crystal; system; theory; remark; result
amorphous mixed oxide of indium, gallium and zinc in the atomic proportions 1:4:1; "O atom (bonded to 3 Ga; 2.36 Å from the defect) at an O vacancy (charge +2; the missing O was bonded to 3 Ga; nearest metals Ga at 1.7 Å, Ga at 2.3 Å, Ga at 2.3 Å, Ga at 3.4 Å and Ga at 3.6 Å)"; LAK on r²SCAN geometries; "such values missed their lab check; a learned potential made the glass"; quadrupole coupling C_Q of ¹⁷O 5.00 MHz
amorphous Ga-Zn oxide (Ga:Zn = 1:1); "O atom (bonded to 1 Ga and 2 Zn; 3.65 Å from the defect) at interstitial H (charge +1; as a hydroxyl; nearest metals Zn at 2.3 Å, Zn at 2.3 Å, Ga at 2.4 Å, Zn at 2.5 Å and Ga at 3.0 Å)"; LAK on r²SCAN geometries; "such values missed their lab check; a learned potential made the glass"; quadrupole coupling C_Q of ¹⁷O 5.77 MHz
amorphous mixed oxide of indium, gallium and zinc in the atomic proportions 1:1:2; "O atom (bonded to 1 In and 2 Zn; 2.89 Å from the defect) at interstitial H (charge +1; as a hydroxyl; nearest metals Zn at 2.5 Å, Zn at 2.5 Å, In at 2.7 Å, In at 2.7 Å and In at 2.7 Å)"; LAK on r²SCAN geometries; "such values missed their lab check; a learned potential made the glass; includes a lasting rearrangement of the glass"; quadrupole coupling C_Q of ¹⁷O 4.93 MHz
amorphous Ga-Zn mixed oxide with a molar Ga-to-Zn ratio of 1:5; "O atom (bonded to 4 Zn; 3.32 Å from the defect) at interstitial H (charge -1; as a hydroxyl; nearest metals Zn at 2.3 Å, Zn at 2.3 Å, Zn at 2.4 Å, Zn at 2.6 Å and Zn at 2.9 Å)"; LAK on r²SCAN geometries; "such values missed their lab check; a learned potential made the glass; it may ionize in a larger cell; metals trap two of the electrons, and in HSE06 such forms are almost never as stable as charge +1; includes a lasting rearrangement of the glass"; quadrupole coupling C_Q of ¹⁷O 1.70 MHz
amorphous Ga-Zn mixed oxide with a molar Ga-to-Zn ratio of 2:1; "O atom (bonded to 2 Ga and 2 Zn; 3.05 Å from the defect) at interstitial H (charge -1; as a hydroxyl; nearest metals Ga at 2.3 Å, Zn at 2.4 Å, Ga at 2.5 Å, Ga at 2.5 Å and Zn at 2.7 Å)"; HSE06 on r²SCAN geometries; "such values missed their lab check; a learned potential made the glass; metals trap two of the electrons; includes a lasting rearrangement of the glass"; quadrupole coupling C_Q of ¹⁷O 2.63 MHz
amorphous mixed oxide of indium, gallium and zinc in the atomic proportions 2:1:1; "O atom (bonded to 2 In, 1 Ga and 1 Zn; 2.94 Å from the defect) at an O vacancy (charge +2; the missing O was bonded to 2 In, 1 Ga and 1 Zn; nearest metals In at 2.1 Å, Ga at 2.4 Å, In at 2.7 Å, Zn at 2.7 Å and In at 3.5 Å)"; r2SCAN meta-GGA; "such values missed their lab check; a learned potential made the glass"; "quadrupole coupling C_Q of ¹⁷O -1.15 MHz; field-gradient asymmetry η 0.47"
amorphous Ga-Zn mixed oxide with a molar Ga-to-Zn ratio of 1:2; "O atom (bonded to 1 Ga and 2 Zn; 3.88 Å from the defect) at an O vacancy holding one H (charge +1; as H on metal; the missing O was bonded to 1 Ga and 3 Zn; nearest metals Ga at 1.8 Å, Zn at 2.3 Å, Zn at 2.4 Å, Zn at 2.5 Å and Zn at 3.6 Å)"; r2SCAN meta-GGA; "such values missed their lab check; a learned potential made the glass"; "quadrupole coupling C_Q of ¹⁷O 5.36 MHz; field-gradient asymmetry η 0.61"
amorphous In-Ga mixed oxide with a molar In-to-Ga ratio of 1:2; "O atom (bonded to 3 Ga; 2.89 Å from the defect) at an O vacancy holding two H (charge +2; as one H on metal and a hydroxyl; the missing O was bonded to 3 Ga; nearest metals Ga at 2.0 Å, Ga at 2.1 Å, Ga at 2.3 Å, Ga at 2.8 Å and Ga at 3.1 Å)"; HSE06 on r²SCAN geometries; "such values missed their lab check; a learned potential made the glass"; quadrupole coupling C_Q of ¹⁷O 5.99 MHz
amorphous In-Ga-Zn oxide (In:Ga:Zn = 2:1:3); "O atom (bonded to 3 In and 1 Ga; 2.75 Å from the defect) at interstitial H (charge -1; as a hydroxyl; nearest metals Ga at 2.3 Å, In at 2.7 Å, Zn at 2.7 Å, In at 2.9 Å and In at 3.0 Å)"; LAK on r²SCAN geometries; "such values missed their lab check; a learned potential made the glass; the structure isn't a minimum in HSE06; it may ionize in a larger cell; metals trap two of the electrons, and in HSE06 such forms are almost never as stable as charge +1"; quadrupole coupling C_Q of ¹⁷O 1.63 MHz
amorphous mixed oxide of indium, gallium and zinc in the atomic proportions 2:3:1; "O atom (bonded to 2 In and 1 Ga; 3.32 Å from the defect) at an O vacancy holding one H (charge -1; as H on metal; the missing O was bonded to 2 In and 1 Ga; nearest metals In at 1.6 Å, Ga at 2.4 Å, In at 2.4 Å, Ga at 2.8 Å and Zn at 3.1 Å)"; LAK on r²SCAN geometries; "such values missed their lab check; a learned potential made the glass; metals trap two of the electrons, and in HSE06 such forms are almost never as stable as charge +1"; quadrupole coupling C_Q of ¹⁷O 3.98 MHz
amorphous In-Zn mixed oxide with a molar In-to-Zn ratio of 1:1; "O atom (bonded to 2 In and 2 Zn; 3.09 Å from the defect) at an O vacancy holding one H (charge -1; as H on metal; the missing O was bonded to 1 In and 2 Zn; nearest metals Zn at 1.7 Å, In at 1.9 Å, Zn at 2.0 Å, Zn at 3.1 Å and Zn at 3.4 Å)"; HSE06 on r²SCAN geometries; "such values missed their lab check; a learned potential made the glass; it may ionize in a larger cell; metals trap two of the electrons, and in HSE06 such forms are almost never as stable as charge +1"; quadrupole coupling C_Q of ¹⁷O 2.52 MHz
amorphous mixed oxide of indium, gallium and zinc in the atomic proportions 4:1:1; "O atom (bonded to 3 In and 1 Zn; 3.64 Å from the defect) at an O vacancy (charge +2; the missing O was bonded to 2 In and 1 Ga; nearest metals Ga at 2.2 Å, In at 2.3 Å, In at 2.4 Å, Zn at 3.0 Å and In at 3.0 Å)"; r2SCAN meta-GGA; "such values missed their lab check; a learned potential made the glass; includes a lasting rearrangement of the glass"; "quadrupole coupling C_Q of ¹⁷O 3.08 MHz; field-gradient asymmetry η 0.61"
amorphous mixed oxide of indium, gallium and zinc in the atomic proportions 3:1:2; "O atom (bonded to 2 In and 2 Ga; 3.58 Å from the defect) at an O vacancy holding two H (charge 0; as two H on metals; the missing O was bonded to 4 In; nearest metals In at 2.1 Å, In at 2.2 Å, In at 2.5 Å, In at 2.5 Å and Ga at 3.6 Å)"; HSE06 on r²SCAN geometries; "such values missed their lab check; a learned potential made the glass"; quadrupole coupling C_Q of ¹⁷O 3.92 MHz
amorphous mixed oxide of indium, gallium and zinc in the atomic proportions 5:1:6; "O atom (bonded to 2 In and 1 Ga; 3.86 Å from the defect) at an O vacancy (charge 0; the missing O was bonded to 2 In and 2 Zn; nearest metals In at 1.7 Å, Zn at 1.7 Å, In at 2.4 Å, Zn at 2.7 Å and Zn at 3.1 Å)"; LAK on r²SCAN geometries; "such values missed their lab check; a learned potential made the glass"; quadrupole coupling C_Q of ¹⁷O 3.79 MHz
amorphous mixed oxide of indium, gallium and zinc in the atomic proportions 3:1:1; "O atom (bonded to 3 In; 2.94 Å from the defect) at an O vacancy with one H 3.9 Å away (charge +1; as H on metal; the missing O was bonded to 1 In and 3 Zn; the metals nearest to the vacant site are Zn at 2.0 Å, Zn at 2.1 Å, Zn at 2.4 Å, In at 2.5 Å and In at 3.0 Å)"; LAK on r²SCAN geometries; "such values missed their lab check; a learned potential made the glass"; quadrupole coupling C_Q of ¹⁷O 4.51 MHz
amorphous In-Zn mixed oxide with a molar In-to-Zn ratio of 2:1; O atom (bonded to 2 In and 1 Zn at 1.94 to 2.09 Å), defect-free, melt-quenched sample 5; r2SCAN meta-GGA; "such values missed their lab check; a learned potential made the glass; the sign means little, as η is near 1"; "quadrupole coupling C_Q of ¹⁷O 4.26 MHz; field-gradient asymmetry η 1"
amorphous In-Ga-Zn oxide (In:Ga:Zn = 1:2:1); O atom (bonded to 2 In and 2 Ga at 1.88 to 2.30 Å), defect-free, quenched sample 7; HSE06 on r²SCAN geometries; "such values missed their lab check; a learned potential made the glass"; quadrupole coupling C_Q of ¹⁷O -2.92 MHz
amorphous mixed oxide of indium, gallium and zinc in the atomic proportions 3:2:1; "O atom (bonded to 1 In, 1 Ga and 1 Zn; to 1 In, 1 Ga and 2 Zn without the defect; 2.80 Å from the defect) at an O vacancy (charge 0; the missing O was bonded to 1 In, 2 Ga and 1 Zn; nearest metals In at 1.6 Å, Ga at 1.6 Å, Ga at 2.7 Å, Zn at 3.1 Å and Ga at 3.2 Å)"; HSE06 on r²SCAN geometries; "such values missed their lab check; a learned potential made the glass; the structure isn't a minimum in HSE06"; quadrupole coupling C_Q of ¹⁷O 5.14 MHz
amorphous mixed oxide of indium, gallium and zinc in the atomic proportions 2:1:2; "O atom (bonded to 2 Ga and 1 Zn; 2.60 Å from the defect) at interstitial H (charge -1; as H on metal; nearest metals Ga at 1.7 Å, In at 1.8 Å, Zn at 3.0 Å, In at 3.0 Å and Zn at 3.1 Å)"; r2SCAN meta-GGA; "such values missed their lab check; a learned potential made the glass; usually not the lowest form at this charge; includes a lasting rearrangement of the glass"; "quadrupole coupling C_Q of ¹⁷O 4.34 MHz; field-gradient asymmetry η 0.72"
amorphous In-Zn mixed oxide with a molar In-to-Zn ratio of 1:5; "O atom (bonded to 1 In and 3 Zn; 3.53 Å from the defect) at an O vacancy (charge 0; the missing O was bonded to 1 In and 3 Zn; nearest metals Zn at 1.6 Å, Zn at 2.1 Å, Zn at 2.3 Å, In at 2.6 Å and Zn at 3.3 Å)"; LAK on r²SCAN geometries; "such values missed their lab check; a learned potential made the glass"; quadrupole coupling C_Q of ¹⁷O -1.89 MHz
amorphous In2O3 (a-In2O3); "O atom (bonded to 3 In; 3.96 Å from the defect) at an O vacancy holding two H (charge 0; as two H on metals; the missing O was bonded to 4 In; nearest metals In at 2.1 Å, In at 2.2 Å, In at 2.4 Å, In at 2.9 Å and In at 3.9 Å)"; HSE06 on r²SCAN geometries; "such values missed their lab check; a learned potential made the glass"; quadrupole coupling C_Q of ¹⁷O 4.99 MHz
amorphous In-Zn oxide (In:Zn = 1:2); "O atom (bonded to 1 In and 3 Zn; 3.30 Å from the defect) at an O vacancy holding two H (charge 0; as two H on metals; the missing O was bonded to 1 In and 3 Zn; nearest metals Zn at 1.9 Å, Zn at 2.0 Å, In at 2.1 Å, Zn at 2.7 Å and Zn at 2.9 Å)"; r2SCAN meta-GGA; "such values missed their lab check; a learned potential made the glass"; "quadrupole coupling C_Q of ¹⁷O 0.97 MHz; field-gradient asymmetry η 0.86"
amorphous In-Zn mixed oxide with a molar In-to-Zn ratio of 1:3; "O atom (bonded to 1 In and 4 Zn; 3.30 Å from the defect) at an O vacancy with one H 2.2 Å away (charge -1; as H on metal; the missing O was bonded to 1 In and 3 Zn; the metals nearest to the vacant site are Zn at 1.6 Å, In at 1.9 Å, Zn at 2.1 Å, Zn at 2.2 Å and Zn at 3.2 Å)"; r2SCAN meta-GGA; "such values missed their lab check; a learned potential made the glass; the structure isn't a minimum in HSE06; it may ionize in a larger cell; metals trap two of the electrons, and in HSE06 such forms are almost never as stable as charge +1"; "quadrupole coupling C_Q of ¹⁷O 1.92 MHz; field-gradient asymmetry η 0.53"
amorphous In-Ga oxide (In:Ga = 1:1); "O atom (of a hydroxyl; neighbours In at 2.09 Å (which has 6 O), In at 2.23 Å (5 O); H at 0.980 Å; 0.98 Å from the defect) at interstitial H (charge -1; as a hydroxyl; nearest metals Ga at 2.4 Å, In at 2.5 Å, In at 2.6 Å, Ga at 2.6 Å and Ga at 2.8 Å)"; LAK on r²SCAN geometries; "such values missed their lab check; a learned potential made the glass; it may ionize in a larger cell; metals trap two of the electrons, and in HSE06 such forms are almost never as stable as charge +1; includes a lasting rearrangement of the glass; the sign means little, as η is near 1"; "quadrupole coupling C_Q of ¹⁷O -4.83 MHz; field-gradient asymmetry η 0.90"